According to HSE12s, Al<sub>2</sub>AgMgSr in Imm2 has a near-Fermi-level density of states (DOS, window half-width ≈ 0.2 eV) of 0.435 states/eV per atom.
According to r²SCAN+D3(BJ)-ATM, the Zn<sub>2</sub>CdMgSe<sub>4</sub> (010) surface in Cm (6.2 Å film) has a conduction band minimum below the vacuum level of 3.59 eV.
According to MACE-MPA-0 (machine-learned potential), vanadium substituting for Si in CdLi<sub>2</sub>SiS<sub>4</sub> in I-4 (1 in 4) has a substitutional energy of 0.17 eV.
According to HSE06 hybrid DFT, a neutral In interstitial in InCoSb in F-43m (24-atom cell) has a near-Fermi-level density of states (DOS, window half-width ≈ 0.4 eV) of 0.294 states/eV per atom.
At the r2SCAN meta-GGA level, Zn<sub>2</sub>HgS<sub>3</sub> in P2<sub>1</sub> shows an orientationally averaged effective hole mass (harmonic average) of 0.437 m_e.
According to rev-vdW-DF2, an atomically thin sheet of Al<sub>2</sub>B<sub>4</sub>N<sub>5</sub>P in R3 (1 layer) has a theoretical bandgap of 1.68 eV.
According to DFT-LDA, a neutral Hf vacancy (6-fold site) in PdHf<sub>2</sub> in Fd-3m (24-atom cell, Pd-rich) (remark: doubtful: it includes the strain energy of another functional's geometry) has a formation energy of 2.61 eV.
At the AM05 level, the ZnCd<sub>4</sub>Se<sub>2</sub>Te<sub>3</sub> (11-20) surface in R3m (4.4 Å film) shows a conduction band minimum below the vacuum level of 3.26 eV.
According to HSE06 hybrid DFT, the AlNi<sub>2</sub>Pt<sub>3</sub> (010) surface in Cmmm (5.8 Å film) (remark: doubtful) has a WF of 4.83 eV.
At the r2SCAN meta-GGA level, a neutral Al vacancy (site 3 of 6) in Al<sub>6</sub>CuRu<sub>3</sub> in Amm2 (30-atom cell) shows an average outward movement of the atoms coordinating the defect site of -0.051 Å and a greatest distance moved by any host atom of 0.208 Å.
According to HSE06 hybrid DFT, a neutral Sb vacancy in CsLi2Sb in Pmmn (32-atom cell) has a theoretical largest E<sub>g</sub> near the Fermi energy of 0.642 eV, a theoretical electronic gap between occupied and empty levels of 0.000 eV, a total spin magnetic moment of the cell of 1 μB and a largest single-site spin moment (m<sub>max</sub>) of 0.033 μB.
At the PET-OMAD-S (machine-learned potential) level, AlWGe in I4mm shows an energy of mixing ΔE<sub>mix</sub> (reference states: WGe<sub>2</sub> and WAl<sub>2</sub>, both in space group I4/mmm) of -77.67 meV/atom.